revTPSS run on ScPtPdZn [No. 119] finished: calculated band gap = 0.0 eV
HSE06 run on Hg₄CdSSe₄ [No. 44] finished: calculated band gap = 0.2 eV
N12-SX run on K₄AuCl₃ [No. 221] finished: calculated band gap = 4.5 eV
HSE06 run on LaAgTe2 [P212121] finished: calculated band gap = 1.7 eV
TASK run on BiSb₃P₄O₄ [No. 1] finished: calculated band gap = 1.4 eV
HISS run on AgCuAl₂ [No. 160] finished: calculated band gap = 0.0 eV
r2SCAN0 run on ScSbO4 [Cmmm], -3% biaxial strain in the (010) plane, other dimensions held finished: calculated band gap = 5.3 eV
LDA run on VGe₂ [No. 139] finished: calculated band gap = 0.0 eV
HSE06 run on AlHfIr₂ [No. 225] finished: calculated band gap = 0.0 eV
PBEsol run on AgCuAl [Ama2] finished: calculated band gap = 0.0 eV
LAK run on SrPt₅ [No. 191], -1.2% isotropic strain within the (101̄0) plane finished: calculated band gap = 0.0 eV
HSE06 run on PbAs₂O₆ [No. 162], in the unit cell of CdAs₂O₆ finished: calculated band gap = 3.0 eV